First-principles data

formula & symmetry & method & offset of the lowest direct gap above the band gap computed with DD-r²SCANH [eV] \\
\hline
zinc-blende ZnSe & F-43m & DD-r2SCANH with spin-orbit coupling & 0.00 \\
BeGa$_{2}$O$_{4}$ (beryllium gallium oxide) & #122 & DD-r2SCANH with spin-orbit coupling & 0.00 \\
NaRhS$_{2}$ (sodium rhodium sulfide) & #166 & DD-r2SCANH with spin-orbit coupling & 0.16 \\
CaAlB3O7 & Cmme & DD-r2SCANH & 0.00 \\